Calculated properties

PBEsol+DMFT gives rammelsbergite (NiAs2) a largest lasting magnetic moment of any d shell in the paramagnetic regime of 0.047 Bohr magnetons, a maximum instantaneous local moment of a d shell of 1.031 Bohr magnetons and a quasiparticle mass renormalization of 1.105. PBEsol+DMFT gives β-MoGe2 (space group I4/mmm, No. 139) (-3.6% uniaxial deformation along [100]) a largest lasting magnetic moment of any d shell in the paramagnetic regime of 0.088 Bohr magnetons, a maximum instantaneous local moment of a d shell of 1.710 Bohr magnetons and a quasiparticle mass renormalization of 1.078. PBEsol+DMFT gives TiF (space group R-3m, No. 166) (external pressure of 3 GPa) a largest lasting magnetic moment of any d shell in the paramagnetic regime of 0.067 Bohr magnetons, a maximum instantaneous local moment of a d shell of 1.550 Bohr magnetons and a quasiparticle mass renormalization of 1.240. PBEsol+DMFT predicts that Ba2Mn2FeCoP4 (space group C222) (at 9 GPa) has a largest lasting magnetic moment of any d shell in the paramagnetic regime of 0.513 Bohr magnetons, a maximum instantaneous local moment of a d shell of 1.978 Bohr magnetons and a quasiparticle mass renormalization of 1.452. PBEsol+DMFT gives ordered Mg0.5Zn0.5Rh (space group Fm-3m, No. 225) a largest lasting magnetic moment of any d shell in the paramagnetic regime of 0.064 Bohr magnetons, a maximum instantaneous local moment of a d shell of 1.035 Bohr magnetons and a quasiparticle mass renormalization of 1.166. PBEsol+DMFT predicts that AuVS2 (space group R-3m, No. 166) has a largest lasting magnetic moment of any d shell in the paramagnetic regime of 0.331 Bohr magnetons, a maximum instantaneous local moment of a d shell of 1.868 Bohr magnetons and a quasiparticle mass renormalization of 1.310. PBEsol+DMFT predicts that Fe3Cu4Ga (space group P4/mmm, No. 123) has a largest lasting magnetic moment of any d shell in the paramagnetic regime of 2.481 Bohr magnetons and a maximum instantaneous local moment of a d shell of 2.697 Bohr magnetons. PBEsol+DMFT gives Y3Pd2Al (space group P4/mmm, No. 123) a largest lasting magnetic moment of any d shell in the paramagnetic regime of 0.010 Bohr magnetons, a maximum instantaneous local moment of a d shell of 0.747 Bohr magnetons and a quasiparticle mass renormalization of 1.005. PBEsol+DMFT gives Zr3RhSi3Ge2 (space group P-62m, No. 189) a largest lasting magnetic moment of any d shell in the paramagnetic regime of 0.043 Bohr magnetons, a maximum instantaneous local moment of a d shell of 1.161 Bohr magnetons and a quasiparticle mass renormalization of 1.010. PBEsol+DMFT gives MoPb2 (space group I4/mcm, No. 140) a largest lasting magnetic moment of any d shell in the paramagnetic regime of 0.214 Bohr magnetons, a maximum instantaneous local moment of a d shell of 1.800 Bohr magnetons and a quasiparticle mass renormalization of 1.169. PBEsol+DMFT predicts that Ni2B (space group I4/mcm) (at 8 GPa) has a largest lasting magnetic moment of any d shell in the paramagnetic regime of 0.070 Bohr magnetons, a maximum instantaneous local moment of a d shell of 1.036 Bohr magnetons and a quasiparticle mass renormalization of 1.339. PBEsol+DMFT gives IrNiGe4 (space group P4/mmm) a largest lasting magnetic moment of any d shell in the paramagnetic regime of 0.048 Bohr magnetons, a maximum instantaneous local moment of a d shell of 0.983 Bohr magnetons and a quasiparticle mass renormalization of 1.052. PBEsol+DMFT gives BaRuNiAs2 (space group I-4m2, No. 119) a largest lasting magnetic moment of any d shell in the paramagnetic regime of 0.154 Bohr magnetons, a maximum instantaneous local moment of a d shell of 1.496 Bohr magnetons and a quasiparticle mass renormalization of 1.204. PBEsol+DMFT predicts that ZrTiSi4 (space group C2/m) has a largest lasting magnetic moment of any d shell in the paramagnetic regime of 0.124 Bohr magnetons, a maximum instantaneous local moment of a d shell of 1.627 Bohr magnetons and a quasiparticle mass renormalization of 1.053. PBEsol+DMFT gives TaFeIr2 (space group I-4m2, No. 119) (remark: not the ground state) a largest lasting magnetic moment of any d shell in the paramagnetic regime of 1.504 Bohr magnetons, a maximum instantaneous local moment of a d shell of 2.252 Bohr magnetons and a quasiparticle mass renormalization of 2.302. PBEsol+DMFT gives PdAlO2 (space group P63/mmc, No. 194) a largest lasting magnetic moment of any d shell in the paramagnetic regime of 0.074 Bohr magnetons, a maximum instantaneous local moment of a d shell of 0.879 Bohr magnetons and a quasiparticle mass renormalization of 1.239. PBEsol+DMFT predicts that C49 TiSi2 (space group Cmcm) (+3% uniaxial strain along [001]) has a largest lasting magnetic moment of any d shell in the paramagnetic regime of 0.040 Bohr magnetons, a maximum instantaneous local moment of a d shell of 1.634 Bohr magnetons and a quasiparticle mass renormalization of 1.098. PBEsol+DMFT gives Hf3TiC4 (space group Pmmm) a largest lasting magnetic moment of any d shell in the paramagnetic regime of 0.000 Bohr magnetons, a maximum instantaneous local moment of a d shell of 1.472 Bohr magnetons and a quasiparticle mass renormalization of 1.013. PBEsol+DMFT predicts that Zr2NbVN4 (space group P3m1, No. 156) has a largest lasting magnetic moment of any d shell in the paramagnetic regime of 0.292 Bohr magnetons, a maximum instantaneous local moment of a d shell of 1.762 Bohr magnetons and a quasiparticle mass renormalization of 1.186. PBEsol+DMFT gives TaNbSi3C5 (space group P3m1, No. 156) (external pressure of 4.5 GPa) a largest lasting magnetic moment of any d shell in the paramagnetic regime of 0.098 Bohr magnetons, a maximum instantaneous local moment of a d shell of 1.626 Bohr magnetons and a quasiparticle mass renormalization of 1.026. PBEsol+DMFT predicts that FeC2N2S2 (space group C2/m) (-0.75% uniaxial strain along [100]) (remark: not the ground state) has a largest lasting magnetic moment of any d shell in the paramagnetic regime of 3.758 Bohr magnetons and a maximum instantaneous local moment of a d shell of 3.802 Bohr magnetons. PBEsol+DMFT gives FeZnAl (space group Fmm2, No. 42) a largest lasting magnetic moment of any d shell in the paramagnetic regime of 0.540 Bohr magnetons, a maximum instantaneous local moment of a d shell of 1.722 Bohr magnetons and a quasiparticle mass renormalization of 1.659. PBEsol+DMFT predicts that MoAl4 (space group I4/m, No. 87) has a largest lasting magnetic moment of any d shell in the paramagnetic regime of 0.193 Bohr magnetons, a maximum instantaneous local moment of a d shell of 1.714 Bohr magnetons and a quasiparticle mass renormalization of 1.102. PBEsol+DMFT gives TiVW2 (space group P4/mmm, No. 123) a largest lasting magnetic moment of any d shell in the paramagnetic regime of 0.175 Bohr magnetons, a maximum instantaneous local moment of a d shell of 1.770 Bohr magnetons and a quasiparticle mass renormalization of 1.095. PBEsol+DMFT predicts that MoHfTaC3 (space group Imm2, No. 44) has a largest lasting magnetic moment of any d shell in the paramagnetic regime of 0.116 Bohr magnetons, a maximum instantaneous local moment of a d shell of 1.744 Bohr magnetons and a quasiparticle mass renormalization of 1.071. PBEsol+DMFT gives CoNi3 (space group R-3m, No. 166) ((0001) biaxial strain, ε = +2.4%) a largest lasting magnetic moment of any d shell in the paramagnetic regime of 1.125 Bohr magnetons, a maximum instantaneous local moment of a d shell of 1.722 Bohr magnetons and a quasiparticle mass renormalization of 2.556. PBEsol+DMFT predicts that Nb2N (space group Pnnm, No. 58) has a largest lasting magnetic moment of any d shell in the paramagnetic regime of 0.050 Bohr magnetons, a maximum instantaneous local moment of a d shell of 1.679 Bohr magnetons and a quasiparticle mass renormalization of 1.095. PBEsol+DMFT predicts that cubic TiF3 has a largest lasting magnetic moment of any d shell in the paramagnetic regime of 0.972 Bohr magnetons and a maximum instantaneous local moment of a d shell of 1.209 Bohr magnetons. PBEsol+DMFT predicts that MnNiF6 (space group R-3, No. 148) has a largest lasting magnetic moment of any d shell in the paramagnetic regime of 2.957 Bohr magnetons and a maximum instantaneous local moment of a d shell of 3.081 Bohr magnetons. PBEsol+DMFT predicts that MnFe (space group Cmmm, No. 65) has a largest lasting magnetic moment of any d shell in the paramagnetic regime of 0.795 Bohr magnetons, a maximum instantaneous local moment of a d shell of 2.200 Bohr magnetons and a quasiparticle mass renormalization of 1.961. PBEsol+DMFT predicts that SrNbP2O8 (space group C2/m, No. 12) has a largest lasting magnetic moment of any d shell in the paramagnetic regime of 0.936 Bohr magnetons and a maximum instantaneous local moment of a d shell of 1.493 Bohr magnetons. PBEsol+DMFT predicts that ErCoZn (space group Imma) has a largest lasting magnetic moment of any d shell in the paramagnetic regime of 0.224 Bohr magnetons, a maximum instantaneous local moment of a d shell of 1.437 Bohr magnetons and a quasiparticle mass renormalization of 1.294.